{"formula": "SiH₃CH₃ adsorbed on the silicon-terminated (112) face of tetragonal MoSi₂ already covered with 19.4 molybdenum atoms per square nanometer", "case": "supercell area of 1.24 nm²", "xc": "r²SCAN+rVV10//rev-vdW-DF2", "remark": "the same calculation in rev-vdW-DF2 missed its lab check on clean surfaces; an adsorbed state may be short-lived; it may split as it lands; it binds differently on the clean surface", "ΔΔE_ads vs. clean surface (positive = weaker binding) [eV]": -2.08}
{"formula": "CH₂ on Rh(111) at an initial Cp coverage of 1.9 nm⁻²", "case": "supercell area of 1.57 nm²", "xc": "optB88-vdW//rev-vdW-DF2", "remark": "the same calculation in rev-vdW-DF2 missed its lab check on clean surfaces; the clean surface's cell may differ in width", "ΔΔE_ads vs. clean surface (positive = weaker binding) [eV]": 0.09}